Simulation summary

We ran RPBE//rev-vdW-DF2 on CCHCHC(C)CCHO/Ru(0001) (remark: the same calculation in rev-vdW-DF2 missed its lab check) and found that its formation energy relative to CH<sub>4</sub>(g), H<sub>2</sub>O(g) and H<sub>2</sub>(g) is 10.17 eV. We ran r2SCAN+rVV10//rev-vdW-DF2 on CH<sub>3</sub>CH<sub>2</sub>CH<sub>2</sub>* on Al-terminated Al<sub>3</sub>Ta(110) (remark: the same calculation in rev-vdW-DF2 missed its lab check) and found that its formation energy referenced to gas-phase CH<sub>4</sub> and H<sub>2</sub> is 1.81 eV.